Calculated properties

At the HSE06 level, UCoGa5 (P4/mmm) shows a magnetic moment of 0.00 Bohr magnetons per atom.

According to r2SCAN+rVV10, VZrPtSe6 (P3m1, trigonal) has a magnetic moment of 0.14 Bohr magnetons per atom.

According to r²SCAN, C38-type MnAlGe (-1.5% (001) biaxial strain) has a magnetic moment of 0.72 Bohr magnetons per atom. In experiments on unstrained MnAlGe (Cu2Sb type, P4/nmm), the saturation moment per atom is 0.567 μB.

According to PBEsol+SOC, UNi2B2C (I4/mmm, tetragonal) (+0.75% [110] uniaxial strain) has a magnetic moment of 0.00 Bohr magnetons per atom.

At the SOGGA11 level, CeYAu4In2 (P4/mmm, tetragonal) (remark: doubtful: the run may have ended in a false, metastable or unconverged electronic or spin state) shows a magnetic moment of 0.00 Bohr magnetons per atom.

At the HSE06 level, NiCo6Ag (P4/mmm, tetragonal) shows a magnetic moment of 1.57 Bohr magnetons per atom.

At the PBEsol level, SmGd2AlN (P4/mmm, tetragonal) shows a magnetic moment of 4.02 Bohr magnetons per atom.

According to PBEsol, B2 MnNi has a magnetic moment of 2.15 Bohr magnetons per atom.